DFT results

Q: What does HISS + one-dimensional multiphonon theory with HSE06 coupling give for an oxygen substitutional on nitrogen paired with a missing nitrogen atom (O_N–v_N) in β-Si₃N₄ (N sites: CN = 3 to Si, d_avg = 1.73 Å, and CN = 3 to Si, d_avg = 1.74 Å, M = 1 μB (q = +1), 0 μB (q = 0)) (remark: one charge is never the lowest (negative U); depends on where the coupling is taken; such values missed their lab check badly, and real capture can be far faster)?
A: The hole capture cross section by direct multiphonon emission at 300 K for the defect in charge state 0 is 3.6e-19 cm².

Q: What does HISS + one-dimensional multiphonon theory with HSE06 coupling give for a titanium substitutional on lanthanum (Ti_La) in hexagonal La₂O₃ (M_tot = 1 μ_B at q = 0, M_tot = 0 μ_B at q = -1, metastable state at q = -1) (remark: a lower electronic state was found; from an extrapolated curve; such values missed their lab check badly, and real capture can be far faster)?
A: The σ_n (direct multiphonon, 300 K, q = 0) is 1.7e-16 cm².